First-principles data

Substitutional C on the N site (C_{N}) (site 2 of 2) in monoclinic TaNbN [Cm] (x_C = 11.1%) was studied in GGA-PBEsol (remark: doubtful: the average over energy may be far from the value at the Fermi level itself, and can even change the other way), where its electronic density of states near the Fermi level (within about 0.4 eV) equals 0.367 states/eV per atom.